DFT results

formula & symmetry & system & functional & remark & result \\
\hline
Ac$_{7}$ZnGa$_{3}$ThN$_{12}$ & P$\bar{1}$ & - & r²SCAN+rVV10 & - & net magnetic moment μ 0.0 μB per atom \\
W$_{7}$N$_{8}$ & Cmmm & - & DFT (r2SCAN) & - & ΔE$_{f}$ -0.4 eV/atom \\
Ni$_{5}$AlSiTe$_{2}$(001) surface & I4mm & slab: large & RPBE & - & RPBE-calculated adsorption energy E$_{ads}$ for COOH -0.01 eV; RPBE-calculated adsorption energy E$_{ads}$ for HCOO -0.65 eV; COOH adsorption energy minus HCOO adsorption energy using the RPBE functional 0.64 eV \\
ZrGa$_{4}$ & P4/mmm & nonmagnetic calculation & DFT (r2SCAN) & - & atomic volume 18 Å³/atom \\
Hf$_{6}$CN$_{2}$ & P$\bar{3}$1m & - & DFT (r2SCAN) & - & calculated VBM–CBM gap 0.0 eV \\
CaPt$_{17}$S$_{36}$ & P2/m & - & HSE06+D3 & - & ΔE$_{f}$ -0.4 eV/atom \\
CuZnGaSe3 & Cm & (112) surface & DFT (r2SCAN) & - & E$_{surf}$ 0.4 J/m^2 \\
LaNiRu & Imma & - & DFT-PBEsol & - & atomic volume 17 Å³/atom \\
LiTe & Pmmn & - & r²SCAN+D4 & - & ΔE$_{f}$ -0.7 eV/atom \\
nickel(II) orthosilicate spinel & - & neutral O vacancy, in the oxygen-rich limit & r²SCAN+U & - & E$_{form}$ 5.8 eV \\
LaSc$_{2}$O$_{4}$ & R$\bar{3}$m & - & DFT (r2SCAN) & - & atomic volume 15 Å³/atom \\
LaRh$_{2}$P$_{2}$(100) surface & P4/nmm & - & DFT (r2SCAN) & - & E$_{surf}$ 1.0 J/m^2 \\
Bi2In4S9 & P21/m & (201) surface & r²SCAN+rVV10 & perhaps lowered by a distortion & E$_{surf}$ 0.5 J/m^2 \\
Al2BiSb & Pmc21 & - & DFT (r2SCAN) & - & net magnetic moment μ 0.0 μB per atom \\
TaAlGe & Cmcm & - & DFT (r2SCAN) & - & calculated VBM–CBM gap 0.0 eV \\
Rb2V3O8 & P4bm & - & DFT (r2SCAN) & the magnetic order is undecided & max. atomic moment 0.61 μ_B; magnetisation μ$_{0M}$ 0.05 T; E(lowest non-FM order) − E(FM) 0.0 meV per magnetic atom \\
LiSr2(SO4)2(OH) & P31 & - & DFT (r2SCAN) & - & net magnetic moment μ 0.0 μB per atom \\
TaMnSi$_{4}$(101) surface & P4/mmm & sites: 1 & RPA, on RPBE's structures & - & H adsorption energy (RPA) -0.28 eV \\
MgZrRu2 & Fm-3m & - & DFT (r2SCAN) & - & crystallographic density D$_{x}$ 8.24 g/cm^3; cohesive energy E$_{c}$ 5.32 eV/atom; electronic density of states at the Fermi level N(E$_{F}$) 0.844 per eV per atom \\
KEuCo4P4 & Cmmm & - & DFT (r2SCAN) & the magnetic order is undecided & net magnetic moment μ 0.8 μB per atom \\
K$_{2}$Y$_{2}$S$_{3}$ & R$\bar{3}$m & - & optB86b-vdW & - & crystallographic density D$_{x}$ 2.96 g/cm^3; energy above the lowest-energy combination of other phases 27 meV/atom; electronic density of states at the Fermi level N(E$_{F}$) 0.31 per eV per atom \\
TaW$_{3}$C$_{4}$ & P$\bar{6}$m2 & Cu in dilute solid solution & DFT (r2SCAN) & - & enthalpy of solution of Cu 2.61 eV; Cu solution enthalpy at saturation 2.61 eV; volume change per Cu solute atom -2.6 Å³; ΔH$_{sol}$(saturation) − ΔH$_{sol}$(elemental reference) 0.00 eV \\
MoRuSi & Pnma & - & DFT (r2SCAN) & - & ΔE$_{f}$ -0.4 eV/atom \\
Si$_{3}$C$_{5}$ & I$\bar{4}$2m & - & DFT (r2SCAN) & - & donor level depth E$_{C}$ − E$_{D}$ (hydrogenic model) 59.8 meV; effective donor Bohr radius a$_{D}$ 12.6 Å; total (electronic + ionic) dielectric constant ε$_{0}$ for screening of a point charge 9.4 \\
anti-Ruddlesden-Popper Ca4Sb2O & I4/mmm & (001) surface & r²SCAN+rVV10 & - & ionisation energy 3.8 eV \\
KNbTe$_{2}$ & P6$_{3}$/mmc & - & DFT (r2SCAN) & - & shear modulus μ 30 GPa; Young's modulus 75 GPa \\
LiTlMg$_{2}$Zn$_{4}$S$_{8}$ & P$\bar{4}$ & - & r²SCAN+rVV10 & - & shear modulus μ 25 GPa; Young's modulus 66 GPa \\
SnGeO4 & P21/c & - & DFT (r2SCAN) & - & bulk modulus K 222 GPa \\
NaCu$_{3}$Ti$_{4}$O$_{12}$ & Cmmm & - & DFT (r2SCAN) & - & crystallographic density D$_{x}$ 4.73 g/cm^3; energy above the lowest-energy combination of other phases 84 meV/atom; cohesive energy E$_{c}$ 5.58 eV/atom; electronic density of states at the Fermi level N(E$_{F}$) 0.07 per eV per atom \\
AgVP2S6 & P2/c & - & hybrid DFT (HSE06) & - & calculated minimum direct band gap 1.59 eV \\
CsIr(SO$_{4}$)$_{2}$ & R$\bar{3}$ & - & hybrid DFT (HSE06) & - & net magnetic moment μ 0.0 μB per atom \\
BiAsO$_{4}$ (bismuth(III) arsenate) & C2/c & - & DFT (r2SCAN) & - & bulk modulus K 143 GPa \\